First-principles data

Sn replacing Ge or Si at the interface between Si₀.₅Ge₀.₅ and the Si(111) substrate, sheet concentration of 1.95×10¹⁴ atoms/cm² | DFT-r2SCAN (remark: the alloy is an ordered stand-in) | energy change on moving the impurity from the main interface site to a substitutional site in the silicon interior 0.04 eV | E(Si site, 6th atomic layer of Si) − E(main interface site) 0.04 eV | ΔE (substituting for Si in Si atomic layer 3, relative to the main interface site) 0.03 eV | energy at the substitutional site in the second Si atomic layer relative to the main interface site 0.03 eV | site energy w.r.t. the main interface site (substitutional, 1st Si atomic layer) 0.00 eV | energy difference ΔE (Si site in the bulk-like region of Si₀.₅Ge₀.₅ minus main interfacial site) 0.06 eV
SrO_x-layered amorphous SiO₂/largely crystalline HfO₂ stack at a cation areal density of 3.6×10¹⁴ cm⁻² | DFT-r2SCAN (remark: a learned potential made the glass; this method failed its lab check) | threshold voltage shift -0.639 V | thickness gain 1.261 Å | formation energy per cation from the crystalline oxide -1.436 eV
NbP(103) (I4₁md) deposited on CuInS₂(101) (I-42d) | r2SCAN+rVV10 with HSE06 band edges (remark: this method failed a lab check: a barrier's change between two metals on one substrate) | ΦBn 0.57 eV | ΦBp 0.62 eV
TaN(10-11) (P-62m) deposited on TmTl(110) (Pm-3m) | r2SCAN+rVV10 | W_sep 2.76 J/m^2 | shortest interfacial contact distance 2.22 Å | CPD 0.21 eV
Ti₅Si₃/ZnS(110) contact | DFT-r2SCAN | interfacial energy γ 0.11 J/m^2
Cd(0001) on a spinel-type ZnAl₂O₄(001) substrate | r2SCAN+rVV10 | interface distance d_int 2.92 Å
Tm/β-Ga₂O₃(001) contact | DFT-r2SCAN | interfacial energy γ -7.28 J/m^2
TaTe₂(20-1) (C2/m) deposited on VNi₃(112) (I4/mmm) | r2SCAN+rVV10 | W_sep 1.65 J/m^2 | shortest interfacial contact distance 2.40 Å | CPD -0.24 eV
HfSi(210) (Pnma) deposited on HfS₃(001) (P2₁/m) | r2SCAN+rVV10 | shortest interfacial contact distance 2.27 Å | interface dipole Δ -0.54 eV
film of Mg₃Ru on a-SiO₂ | r2SCAN with HSE06 band edges (remark: a learned potential made the glass; doubtful) | ΦBp 5.933 eV
SrCl₂(110) (Fm-3m) deposited on PrNbO₄(110) (C2/c) | r2SCAN+rVV10 | W_sep 0.98 J/m^2 | shortest interfacial contact distance 2.38 Å | interface dipole Δ 1.17 eV
Ti₅Si₃(10-11)/Si(001) contact with S dopant atoms on interfacial Si sites, sheet concentration of 0.56×10¹⁴ atoms/cm² | DFT-r2SCAN (remark: another sort of site lies lower; the contact is strongly strained; an idealized interface; this method failed its lab check) | energy change on moving the impurity from bulk silicon to the interface -2.93 eV | interfacial segregation energy relative to bulk Ti₅Si₃ -0.22 eV
Pnma TaVO5(101) on P42/mnm GeO2(100) | r2SCAN+rVV10 | W_sep 0.54 J/m^2 | shortest interfacial contact distance 1.95 Å | interface dipole Δ -0.73 eV
ScPd₃(100) (Pm-3m) deposited on Sb₂Se₃(100) (Pnma) | r2SCAN+rVV10 with HSE06 band edges (remark: this method failed a lab check: a barrier's change between two metals on one substrate) | ΦBn 0.00 eV | ΦBp 1.34 eV
Pbcn W2C(101) on I-42d AgAlTe2(101) | r2SCAN+rVV10 | shortest interfacial contact distance 2.08 Å | interface dipole Δ -0.53 eV
Si in place of Ge at the interface of NiGe(101) on Ge(111), 1.79×10¹⁴ per cm² | DFT-HSE06 (remark: an idealized interface; the same calculation in r2SCAN failed its lab check) | energy change on moving the impurity from the main interface site to a substitutional site in the germanium interior 0.25 eV | ΔE (substituting for Ge in Ge atomic layer 3, relative to the main interface site) 0.22 eV | E_rel (Ge site, NiGe atomic layer 2, main interface site = 0) 0.00 eV | E(Ge site, NiGe atomic layer 3) − E(main interface site) 0.01 eV | energy difference ΔE (Ge site in the bulk-like region of NiGe minus main interfacial site) -0.07 eV
monolayer PbI2 on VTe2 | r2SCAN+rVV10 with HSE06 band edges (remark: this method failed a lab check: a barrier's change between two contacts, against spectra) | ΦBp 1.98 eV
Ba₃SnO(110) (Pm-3m) deposited on PdS(110) (P4₂/m) | r2SCAN+rVV10 with HSE06 band edges (remark: this method failed a lab check: a barrier's change between two metals on one substrate) | ΦBn -0.13 eV | ΦBp 1.01 eV
Hf₂Te(100) (C2/m) deposited on CaCrO₄(101) (I4₁/amd) | r2SCAN+rVV10 with HSE06 band edges (remark: this method failed a lab check: a barrier's change between two metals on one substrate) | ΦBn 0.23 eV | ΦBp 3.33 eV
junction between Ge₁₋ₓSnₓ (x = 0.125) and InₓAl₁₋ₓP (x = 0.3125) grown on Ge(110) | HSE06 + spin-orbit coupling | valence band discontinuity ΔEv (positive if higher in Ge₀.₈₇₅Sn₀.₁₂₅) 1.674 eV | computed energy gap of Ge₀.₈₇₅Sn₀.₁₂₅ 0.266 eV | computed energy gap of In₀.₃₁₂₅Al₀.₆₈₇₅P 2.173 eV
ZrRh₃/Si(110) contact | DFT-r2SCAN | interfacial energy γ -1.25 J/m^2
BN(0001) (P6₃/mmc)/ScAlN₂(010) (Pmc2₁) [wurtzite (10-10)] stack | r2SCAN+rVV10 with HSE06 band edges | valence band discontinuity ΔEv (positive if higher in BN) -1.86 eV | conduction band discontinuity ΔEc (positive if higher in BN) -0.56 eV
YNi5 on GaN(000-1) | r2SCAN with HSE06 band edges (remark: this method failed its lab check) | ΦBn 0.65 eV | ΦBp 2.50 eV
R-3m Sr2NBr(10-14) on Pmn21 Cu2ZnSiS4(010) | r2SCAN+rVV10 with HSE06 band edges | valence band discontinuity ΔEv (positive if higher in Sr₂NBr) 0.68 eV | conduction band discontinuity ΔEc (positive if higher in Sr₂NBr) 0.86 eV
CoSi₂(111) (Fm-3m) deposited on Ga₂O₃(0001) (R-3c) | r2SCAN+rVV10 with HSE06 band edges (remark: this method failed a lab check: a barrier's change between two metals on one substrate) | ΦBn 0.59 eV | ΦBp 4.04 eV
NiSi(010)/Si(001) contact with In dopant atoms on interfacial Si sites, sheet concentration of 1.69×10¹⁴ atoms/cm² | DFT-r2SCAN (remark: an idealized interface; this method failed its lab check) | energy change on moving the impurity from the main interface site to a substitutional site in the silicon interior 1.09 eV | E(Si site, 7th Si atomic layer) − E(main interface site) 1.07 eV | ΔE (substituting for Si in Si atomic layer 3, relative to the main interface site) 0.75 eV | site energy w.r.t. the main interface site (substitutional, 1st Si atomic layer) 0.00 eV | E_rel (Si site, NiSi atomic layer 2, main interface site = 0) 0.27 eV | E(Si site, NiSi atomic layer 3) − E(main interface site) 0.36 eV
Cu(001) on V2O5(001) (shcherbinaite structure) | r2SCAN+rVV10 | interface distance d_int 1.49 Å
Li/Si(111) contact | DFT-r2SCAN | interfacial energy γ -0.52 J/m^2
a-Ge₃N₄ deposited on Ge(001), slab 2 of 3 | r2SCAN+rVV10 (remark: an idealized interface; not checked against measurements) | inverse interfacial capacitance density in the optical limit 0.9 m²/F | additional equivalent oxide thickness (EOT) with clamped ions 0.3 Å
InP(100) (F-43m)/CuAlTe₂(001) (I-42d) stack, fit 2 | r2SCAN+rVV10 with HSE06 band edges (remark: not checked against measurements) | valence band discontinuity ΔEv (positive if higher in InP) -0.71 eV | conduction band discontinuity ΔEc (positive if higher in InP) -1.44 eV
monolayer BiOCl supported on In(101) | r2SCAN+rVV10 with HSE06 band edges (remark: this method failed a lab check: a barrier's change between two contacts, against spectra) | ΦBp 3.846 eV
Im-3m V(100) on P63mc AlN(10-10) | r2SCAN+rVV10 (remark: this method failed a lab check: work of separation) | W_sep 2.79 J/m^2